Calculated properties

Q: What does hybrid DFT (HSE06) give for the (110) facet of Nb$_{8}$Sn in I4/mmm (13.9 Å thin film) (remark: doubtful: it includes the strain energy of another functional's geometry)?
A: The surface energy is 2.73 J/m2.